DFT results

1. Ti2Ta5 intermetallic (R-3m, rhombohedral): EAM (force field) Voigt–Reuss–Hill shear modulus 57.82 GPa, aggregate Young's modulus Y (VRH) 154.5 GPa, single-crystal elastic constant C11 250.9 GPa, single-crystal elastic constant C12 117.1 GPa, single-crystal elastic constant C13 101.0 GPa, single-crystal elastic constant C33 274.1 GPa
2. Mg4Ag2Au4InPb (P2/m, monoclinic): TM calculated band-gap energy 0.00 eV
3. Al8C2S7O (Cm, monoclinic), +1.5% equibiaxial strain in (010), other strain components zero: HSE06 calculated minimum direct band gap 3.108 eV, E(ε) − E(0) 3.296 meV per atom, average in-plane stress (tensile positive) 1.979 GPa
4. Mg2Ti2Ir2InAl (P-4m2, tetragonal), +1% equibiaxial strain in (001), other strain components zero: HSE06 calculated minimum direct band gap 1.534 eV, median energy of optical transitions 3.436 eV, E(ε) − E(0) 2.831 meV per atom, average in-plane stress (tensile positive) 3.201 GPa